## CoPtAl6 (R3m)
SevenNet-0 (machine-learned potential) results
K_0: 104 GPa